Simulation summary

Formula	Space group	Theory	Result
pyrite-type rhodium diselenide	#205	r2SCAN meta-GGA	bulk modulus 123 GPa
Hg2NiF8	C2/m	r2SCAN+U+rVV10 shifted to the HSE06 gap	refractive index at 589 nm (at 36° from c) 2.07; refractive index at 589 nm (along b) 2.15; refractive index at 589 nm (at 17° from a) 2.42
Fe2PtCu	I4/mmm	r2SCAN meta-GGA	resistivity times mean free path along worst axis 8.97 ×10⁻¹⁶ Ω m²; spin polarisation of current 47 %
W$_2$OF$_8$	#1	HSE06 hybrid DFT	sizes of the largest moments within atomic spheres (W) 0.31 μB
CdSb$_2$S$_4$	#12	r2SCAN+rVV10	mean Bader charge (Cd) 1.01 e; mean Bader charge (Sb) 1.27 e; mean Bader charge (S) -0.89 e
Ba2Si	Pnma	r2SCAN meta-GGA	field gradient Vzz (Si) 0.34 ×10²¹ V/m²; field gradient's asymmetry (Si) 0.29
NaSr2IrO6	P21/c	r2SCAN meta-GGA	electron effective mass 8.40 m_e
Sc2Se3	R-3	r2SCAN shifted to the HSE06 gap	refractive index at long wavelengths 2.79; electronic permittivity 7.76; refractive index at 589 nm 3.29; birefringence at long wavelengths 0.036; birefringence at 589 nm 0.010; onset of direct absorption at 1 per μm 2.20 eV
gamma-trititanium pentoxide	#15	HSE06 hybrid DFT	sizes of the largest moments within atomic spheres (Ti) 0.62 μB
SrLaAgSe$_3$	#62	r2SCAN+rVV10	formation energy -1.8 eV/atom
CsSbClF3	I-42m	r2SCAN meta-GGA	mean Bader basin volume (Cs) 36.9 Å³; mean Bader basin volume (Sb) 20.0 Å³; mean Bader basin volume (Cl) 33.2 Å³; mean Bader basin volume (F) 16.9 Å³
Mn$_6$O$_7$F$_5$	#1	r2SCAN+U	largest spin moment within a sphere 3.34 μB